DFT results

LiSrCuCl3F3 [P1] | SevenNet-0 (machine-learned potential) (remark: not the ground state; doubtful: the cell and its end members may not have kept one structure) | energy of mixing from LiSrCuF6 and LiSrCuCl6 in the P312 structure: -15.51 meV/atom